## MgMnTe2 (P-4m2), In substituting for Mg, 1 in 8
DFT (PBE) results
remark: doubtful
net spin moment of the cell: 0.492 μB
largest spin moment on one atom: 4.155 μB

## lithium tungstate (Fd-3m), Ta_W defect, on 1 of 4 sublattice sites
SCAN results
net spin moment of the cell: 1 μB
largest spin moment on one atom: 0.159 μB

## Rb2PtS2 (Immm), neutral V_Pt defect, 35-atom supercell
r2SCAN meta-GGA results
net spin moment of the cell: 2 μB
largest spin moment on one atom: 0.198 μB

## Mg3ZnF8 (Pmmm), neutral Mg vacancy (site 3 of 3), 36-atom cell
r2SCAN0 results
remark: doubtful
net spin moment of the cell: 2 μB

## manganese sulfide (R-3m), Ag_Mn defect, on 1 of 14 sublattice sites
WC results
net spin moment of the cell: 4 μB
largest spin moment on one atom: 4.084 μB

## Fe3CoNi8 (Pmmm), Al substituting for Ni (site 2 of 5), 12.5% Al
vdW-DF-cx results
remark: doubtful
net spin moment of the cell: 13.27 μB

## Ge3Si3N8 (P-6), neutral V_N defect (next to 1 Ge and 2 Si), 28-atom supercell
DFT (PBEsol) results
remark: doubtful
net spin moment of the cell: 0.333 μB
largest spin moment on one atom: 0.050 μB

## SbBN2 (P-3m1), O_N defect (next to 3 Sb), on 1 of 16 sublattice sites
rev-vdW-DF2 results
remark: doubtful
net spin moment of the cell: 0.396 μB
largest spin moment on one atom: 0.064 μB

## pyrochlore La2Ti2O7 (Fd-3m), Sr substituting for La, 1 in 8
r2SCAN meta-GGA results
remark: doubtful: the moment doesn't fit the electron count, so bands are partly filled on this k-mesh
net spin moment of the cell: 0.678 μB
largest spin moment on one atom: 0.069 μB

## epsilon-molybdenum trioxide, N_O defect (site 2 of 3), on 1 of 24 sublattice sites
rVV10 results
net spin moment of the cell: 1 μB
largest spin moment on one atom: 0.544 μB

## Cd2Zn5O7 (R3m), neutral V_Zn defect (site 2 of 5), 42-atom supercell
r2SCAN meta-GGA results
remark: doubtful
net spin moment of the cell: 1.998 μB

## 4H-zinc sulfide, In_Zn defect (site 2 of 2), 25% In-doped
DFT (PBE) results
remark: doubtful
net spin moment of the cell: 0.003 μB
largest spin moment on one atom: 0.001 μB

## α-silicon nitride (P31c), C_N defect (site 4 of 4), on 1 of 16 sublattice sites
DFT (PBEsol) results
net spin moment of the cell: 1 μB
largest spin moment on one atom: 0.228 μB

## rubidium calcium fluoride (Pm-3m), neutral V_F defect, 40-atom supercell
r2SCAN meta-GGA results
net spin moment of the cell: 1 μB
largest spin moment on one atom: 0.029 μB

## cuprous chromite (C2/m), neutral V_Cu defect, 32-atom supercell
rSCAN results
net spin moment of the cell: 0.985 μB
largest spin moment on one atom: 2.811 μB

## lithium chloride (R-3m), S_Cl defect, doped with 12.5% sulfur and biaxially strained by +1% in the (111) plane
PBE+D3(BJ) results
net spin moment of the cell: 1 μB
largest spin moment on one atom: 0.460 μB